Computed values

## AuLi [Pmma]
HSE12 results
calculated electronic band gap: 0.00 eV

## BaSrMoWO8 [I-4m2]
DFT-HSE06 results
calculated electronic band gap: 5.63 eV